1. intermetallic Ti3TaRu4 (P4/mmm, #123): BEEF-vdW density of states within about 0.2 eV of the Fermi level 0.476 states/eV per atom
2. barium lanthanum ruthenium oxide Ba2LaRuO6 (R-3, #148), Lu substituting for Ba (LuBa), 1 in 6: GGA-PBEsol (remark: not the ground state) net spin moment of the cell 8 μB, largest spin moment on one atom 1.523 μB
3. nickel silicide Ni3Si4 (C2/m, #12), (001) face, 17.9 Å film: MS-PBEl density of states within about 0.2 eV of the Fermi level 0.296 states/eV per atom
4. intermetallic ScPt2Zn (P63/mmc, #194): GGA-PBEsol density of states within about 0.4 eV of the Fermi level 0.415 states/eV per atom
5. chalcopyrite copper aluminum disulfide, Fe substituting for Cu (FeCu), 1 in 8: GGA-PBEsol net spin moment of the cell 3 μB, largest spin moment on one atom 2.392 μB
6. Sn4S4Se3Te (Pm), neutral S vacancy (site 3 of 4), 24-atom cell, from the pure elements: r²SCAN (remark: doubtful: it includes the strain energy of another functional's geometry) formation energy 1.4 eV
7. RaCdSbF (P4/nmm), neutral Sb vacancy, 32-atom cell, from the pure elements: BEEF-vdW (remark: doubtful: it includes the strain energy of another functional's geometry) formation energy 1.2 eV
8. monoclinic manganese metagermanate(001) surface, 7.7 Å film: EV93 (remark: not the ground state) largest spin moment on one atom 4.545 μB
9. SrCuGaSi2 (I-4m2), (100) surface, 8.5 Å film: HSE work function 3.6 eV
10. AgTeO3 (P21/m, #11), Hg substituting for Ag (HgAg) (6-fold site), 1 in 8: GGA-PBEsol substitution energy 0.4 eV
11. Mo4Pt3Ag (Cmm2): HSE density of states within about 0.4 eV of the Fermi level 0.496 states/eV per atom
12. Cd5HgTe6 (C2), (100) surface, 13.8 Å film: r²SCAN electron affinity 4.0 eV
13. InAlAsSb(11-20) surface (R3m, #160), 8.6 Å film: r²SCAN ionization potential 5.1 eV
14. intermetallic La3FeAu(010) surface (C2/m, #12), 5.7 Å film: WC density of states within about 0.2 eV of the Fermi level 0.966 states/eV per atom, largest spin moment on one atom 0.001 μB
15. intermetallic Zr3Ag (Pm-3n, #223), Pd substituting for Ag (PdAg), 12.5% Pd: r²SCAN lattice constant a 5.539 Å, mean distance from the doped site to its 12 nearest neighbours 3.068 Å, change in volume per atom -0.431 %
16. nickel arsenide Ni5As (C2/m, #12), (110) face, 8.1 Å film: r²SCAN mean distance to the nearest neighbour 2.340 Å, distance between the film's outermost nuclei 6.460 Å, shortest distance between two atoms 2.292 Å